{"formula": "4H-carborundum", "sg": "P63mc", "case": "vacancy-Al pair (v_C–Al_Si), 4H polytype, charge -2, spin 1/2, on the hexagonal site of Si and the quasi-cubic site of C, about Cs symmetry, nucleus: C with 4 Si at 1.89 to 1.90 Å, 4.82 Å from the atom with the most spin, mean of 2 alike", "xc": "PBEsol on HSE06 geometries", "¹³C isotropic hyperfine parameter a_iso [MHz]": 3.67, "anisotropic ¹³C HFC A_aniso (A∥ = A_iso + 2A_aniso) [MHz]": 0.34, "net spin within the atom's Voronoi cell [electrons]": 0.004}
{"formula": "carbon", "sg": "Fd-3m", "case": "substitutional O (O_C), charge -1, spin 1/2, about Cs symmetry, nucleus: C with 4 C at 1.49 to 1.55 Å, 1.49 Å from the atom with the most spin", "xc": "DD-PBE0 on HSE06 geometries", "¹³C isotropic hyperfine parameter a_iso [MHz]": -16.9, "anisotropic ¹³C HFC A_aniso (A∥ = A_iso + 2A_aniso) [MHz]": 1.03, "net spin within the atom's Voronoi cell [electrons]": -0.004}